Task: estimate the DFT (LDA) result for MoSeTe (space group No. 12) (remark: doubtful: it includes the strain energy of another functional's geometry).
Answer: E − E(P1) -54.14 meV atom⁻¹